Formula, System, Theory, Remark, Surface stress component parallel to the 7.33 Å lattice vector (positive = tensile) [N/m], Surface stress perpendicular to the 7.33 Å cell edge (tensile positive) [N/m], Magnitude of the shear component of the surface stress along the 7.33 Å axis [N/m]
"substrate-free ZrO2 film 3 cation layers thick, cut parallel to the (111) plane of the monoclinic P21/c crystal", 4 H2O adsorbed on each surface per 49 Å² cell, r2SCAN+rVV10, not checked against measurements, 1.21, -0.57, 0.46